First-principles data

Q: What does PET-OMAD-S (machine-learned potential) give for PdTa₂ (P4/nmm) (+0.75% shear, axes [001] and [100]) (remark: without LO-TO splitting)?
A: The top zone-centre optical mode is 186 cm^-1.

Task: estimate the HSE06 result for CdSrBaSb₂ (Cm).
Answer: volume per atom 36.3 A^3/atom

Q: What does optB88-vdW give for Pt₃Y₂Ca (P4/mmm) (in the unit cell of CaSc₂Pt₃)?
A: The DOS within ~0.2 eV of E_F is 0.435 states/eV per atom.

Q: What does r2SCAN give for Bi₂PbSrLi₂ (P3̄m1)?
A: The volume per atom is 28.1 A^3/atom.